Calculated properties

nisbite (NiSb2), (010) surface plane, 9.4 Å thin film by DFT (PBEsol) -> specific surface energy 0.95 J m⁻²
Ti3Ag (111) (Pm-3m), 11.7 Å thin film by DFT (PBE) (remark: doubtful: it includes the strain energy of another functional's geometry) -> specific surface energy 1.68 J m⁻²
Pt3Ge (C2/m), (010) surface, 7.8 Å film by DFT (PBEsol) -> specific surface energy 2.06 J m⁻²
Hf2GaSi (100) (Pmn21), 7.4 Å thin film by DFT (PBE) (remark: doubtful: it includes the strain energy of another functional's geometry) -> specific surface energy 1.82 J m⁻²